DFT results

HF-adsorbed bixbyite In₂O₃(111) (5.1 HF/nm², initially bare) (1.78 nm² cell) was studied in r²SCAN+rVV10 (remark: a rebuilt layer, which a real surface needn't reach; from a provisional projection), where its mean ICOHP of the intact back bonds to O before the modification (surface In bonded to 1 F of the added atoms) equals -3.80 eV and its mean ICOHP of the intact back bonds to O after the modification (surface In bonded to 1 F of the added atoms) equals -3.54 eV.
Within r2SCAN, SrRh₂Ge₂ (I4/mmm) (r2SCAN structure) is found to have a mean Fermi velocity of 7.08 ×10⁵ m/s.
a single gas-phase pair of neutral Kr and Tl atoms (lowest electronic state found, relative to the separate atoms) was studied in scalar-relativistic Hartree-Fock (remark: not checked against measurements; lacks spin-orbit coupling, which matters here), where its interaction energy (1.8 Å apart) equals 14.13 eV, its interaction energy (2 Å apart) equals 7.537 eV, its interaction energy (2.2 Å apart) equals 4.115 eV, its interaction energy (2.4 Å apart) equals 2.282 eV, its interaction energy (2.6 Å apart) equals 1.277 eV and its interaction energy (2.8 Å apart) equals 0.717 eV.
the gas-phase dissociation Sn(OMe)3⁻ → Sn(OMe)2 + OCH3⁻ was studied in ωB97M-V//ωB97X-D3(BJ) (remark: not checked against measurements), where its dissociation energy at 0 K equals 2.80 eV.
Within ωB97M-V/C-PCM//B3LYP-D4, the Si–N scission reaction between F⁻ and a water-solvated silicon nitride cluster (Si(NHSiH₃)₃-NH₂) (3 further explicit waters, etchant at 1 mol/L, associative path) (remark: this method missed its lab check) is found to have a Gibbs energy of the reactant complex relative to the separated reactants (25 °C) of 35.8 kJ/mol, a Gibbs energy of the first transition state relative to the separated reactants (Si-F forms, 25 °C) of 56.5 kJ/mol, a Gibbs energy of the first intermediate relative to the separated reactants (adduct, 25 °C) of 43.1 kJ/mol, a Gibbs energy of the second intermediate relative to the separated reactants (adduct, 25 °C) of 36.3 kJ/mol, a Gibbs energy of the third transition state relative to the separated reactants (Si-N breaks, 25 °C) of 63.5 kJ/mol and a Gibbs energy of the product complex relative to the separated reactants (25 °C) of -21.0 kJ/mol.
Within optB88-vdW//rev-vdW-DF2, the reaction MoH(NH3)Cp2* → MoHCp2* + NH3* on Mo/N-terminated β-Mo2N(001) (remark: this method puts whole depositions too far uphill; the program warned about an electronic state) is found to have a reaction energy (each species adsorbed separately) of -0.67 eV.
the hydrolysis of the Si–O bond of Si(CH₃)(OH)₂-OSi(OH)₃ (a low-k organosilicate cluster model) in aqueous solution (3 further explicit waters, in pure water, associative path) was studied in r²SCAN-D4/SMD//B3LYP-D4 (remark: this method missed its lab check; in ωB97M-V/SMD it lies below a neighboring minimum, so is no barrier from that side), where its Gibbs energy of the first transition state relative to the separated reactants (Si-O forms and 2 H transfers, 25 °C) equals 82.2 kJ/mol and its Gibbs energy of the second transition state relative to the separated reactants (Si-O breaks and H transfer, 25 °C) equals 89.0 kJ/mol.
Within optB86b-vdW on r²SCAN geometries, diffusion of N-site Ag via N vacancies in TiAlN₂ (I4₁/amd) (an ordered alloy) (remark: not checked against measurements; activation energies built on it missed their lab check) is found to have a migration barrier (within the (001) plane) of 3.38 eV, a upper bound on the migration barrier (in all three dimensions) of 3.79 eV and a top of the highest hop in which the guest moves (above the lowest guest-vacancy pair) of 1.70 eV.
Within r2SCAN, Ni(Si) in Si (net spin 1 μB at charge +1 and 0 μB at charge 0) (remark: the spin is unsure; such values missed their lab check) is found to have an emission width at 0 K (electron capture at charge +1) of 0.08 eV.
a free-standing (011) film of 8 cation layers cut from monoclinic (P21/c) Hf0.5Zr0.5O2 (Hf and Zr in alternate planes, in-plane lattice relaxed, with areas as cut, bare) was studied in one-shot HSE06 on r²SCAN+rVV10 orbitals and geometries (remark: not checked against measurements; the k-mesh can miss a band edge), where its ionisation energy (mean of both faces) equals 7.16 eV, its electron affinity (mean of both faces) equals 1.69 eV and its calculated band gap (counting any surface states) equals 5.47 eV.
HCOOH* → HCO* + OH* on Mo(110) precovered with 10.7 F atoms/nm² (1.12 nm² cell) was studied in RPBE//rev-vdW-DF2 (remark: not checked against measurements; the layer rearranges into a higher form than its reference, and a lower one may exist; the layer has a lower arrangement that the search missed), where its reaction energy (each species adsorbed separately) equals -1.40 eV.
Within r2SCAN, an O atom (bonded to 4 Zn; 2.84 Å from the defect) at an O vacancy holding two H (charge +2; as one H on metal and a hydroxyl; the missing O was bonded to 1 In and 3 Zn; nearest metals Zn at 1.9 Å, Zn at 2.2 Å, In at 2.3 Å, Zn at 2.8 Å and Zn at 3.1 Å) in a-InZnO (In:Zn = 1:5) (remark: not checked against measurements; a learned potential made the glass; without the cell's charged background, about 0.2 eV higher per unit of positive charge; with the core hole its sign may differ) is found to have an initial-state O 1s binding-energy shift (relative to its element's mean in the defect-free film) of 0.57 eV and an initial-state O 1s binding-energy shift (relative to the same atom without the defect) of 0.20 eV.
Ru on Ta's site in amorphous Ta75Si25 (mean over sites) was studied in RPBE on r²SCAN geometries (remark: not checked against measurements; a learned potential made the glass; sites were chosen for an easy hop of the host's atom), where its binding energy to a neighbouring Ta vacancy (positive if they attract) equals -0.01 eV, its barrier to hop into a neighbouring Ta vacancy equals 1.11 eV and its activation energy of the vacancy hop relative to Ta's own (barrier difference less binding) equals 0.66 eV.
H_O (one H on an O site) in amorphous In-Ga-Zn oxide with In:Ga:Zn = 5:1:6 (charge 0, with H bonded to Zn at 1.62 Å, Zn at 1.81 Å, Zn at 1.90 Å, and 2.30 Å from the nearest O) was studied in r2SCAN (remark: a learned potential made the glass), where its Bader charge of H equals -0.45 e.
Within r²SCAN + Landauer transport, the Σ3 (111)[1-10] symmetric tilt grain boundary (coherent twin) in fcc Ir (remark: this method missed its lab check) is found to have a specific resistance of 0.0969 fΩ m², a mean electron reflection probability of 15.5 % and a Landauer conductance per area of 1.601 ×10¹⁵ S/m².
F-bearing a-HfO₂ + 3.3 HF(ads)/nm² in a rearranged geometry (1.20 nm² cell) was studied in r²SCAN+rVV10 (remark: a rebuilt layer, which a real surface needn't reach; from a provisional projection; one patch of a glass that a learned potential made), where its mean ICOHP of the intact back bonds to Hf before the modification (surface O bonded to 1 H of the added atoms) equals -4.22 eV and its mean ICOHP of the intact back bonds to Hf after the modification (surface O bonded to 1 H of the added atoms) equals -3.68 eV.
An ordered monolayer of the alkyne C14H26 (R-C≡CH → RCC* + ½ H2, R = dodecyl) on unfunctionalized TiN(100) (3.74 molecules per nm², 1 per cell) was studied in BEEF-vdW on rev-vdW-DF2 geometries (remark: this kind of calculation missed its lab check; such changes were mostly too negative), where its change in work function on coating equals 0.83 eV.
A surface Ru atom (bonded to 9 Ru, and to C and Al of the adsorbate; 1.1 Å below the adsorbate-free surface's top heavy atom) beside reacted AlMe3 (split into C2H6Al (on O and Ru) and CH3 (on Ru)) on Ru(0001), with a quarter layer of O in hcp hollows (2×2) (coverage 0.99 per nm²) was studied in r²SCAN ΔSCF on r²SCAN+rVV10 geometries (remark: its lab check passed, but had no case like this; other products may be lower), where its core-level Ru 3d5/2 binding energy (from the Fermi level, calibrated to one measured line) equals 279.67 eV, its core-level Ru 3d5/2 binding-energy shift (relative to the substrate's own line) equals -0.32 eV, its initial-state part of the Ru 3d5/2 shift (relative to the substrate's own line) equals -0.29 eV and its final-state (screening) part of the Ru 3d5/2 shift (relative to the substrate's own line) equals -0.03 eV.
scandium-doped GaN, hexagonal BN-like polymorph with planarity enforced, 50% cation-site doping (clamped to the wurtzite phase's (0001) plane at +3% biaxial strain, one quasi-random Ga24Sc24N48 cell) was studied in PBEsol (remark: not checked against measurements), where its lattice constant a equals 3.482 Å and its lattice constant c equals 4.537 Å.
A Hᵢ-V(B) pair in hexagonal BN (at the measured lattice, charge 0, spin 1, about C2v symmetry, nucleus: B with 3 N at 1.40 to 1.45 Å, 1.4 Å from the atom with the most spin, mean of 2 alike, the lower in isotropic coupling's size of 2 such) was studied in HSE06 (remark: in a test radical the isotropic part was over 25% off the all-electron value), where its isotropic ¹¹B hyperfine coupling a equals -6.45 MHz and its axial ¹¹B hyperfine coupling b (A∥ = a + 2b) equals 3.45 MHz.
the gas-phase reaction In(iPr-amd) + H2O → In(OH) + HiPr-amd (iPr-amd: N,N'-diisopropylacetamidinato) was studied in ωB97M(2)//PBE0-D3(BJ) (remark: not checked against measurements; the saddle lies below the separated products; the reactants first form a complex; the barrier from the reactants' complex may be much higher), where its activation enthalpy at 298 K (one step, from separated reactants) equals -18.4 kJ/mol.
Within TASK, Al₅Mo (R-3c) (remark: not checked against measurements) is found to have a ballistic conductance per area (across the (0001) plane) of 0.383 ×10¹⁵ S/m², a ballistic conductance per area (across the (10-10) plane) of 0.345 ×10¹⁵ S/m², a ballistic conductance per area (across the (11-20) plane) of 0.339 ×10¹⁵ S/m², a ballistic conductance per area (across the (10-11) plane) of 0.346 ×10¹⁵ S/m² and a ballistic conductance per area (mean over all planes) of 0.350 ×10¹⁵ S/m².
Within r2SCAN, 1/2[1-10](111) slip in C (Fd-3m) (in the shuffle set, with 10×10²⁰ free holes per cm³) (remark: not checked against measurements) is found to have a unstable stacking fault energy (relaxed only along the normal) of 8877 mJ/m², a fraction of the slip at the energy's maximum (relaxed only along the normal) of 0.5 and a greatest restoring stress (relaxed only along the normal) of 132.35 GPa.
A Ga atom (bonded to 5 O; 2.93 Å from the defect) at interstitial H (charge +1; as a hydroxyl; nearest metals Zn at 2.4 Å, Zn at 2.4 Å, In at 2.5 Å, Ga at 2.6 Å and Ga at 2.9 Å) in amorphous InGaZnO₄ quenched at 3 K/ps was studied in LAK on r²SCAN geometries (remark: such values missed their lab check; a learned potential made the glass; includes a lasting rearrangement of the glass), where its quadrupole coupling C_Q of ⁷¹Ga equals 18.6 MHz.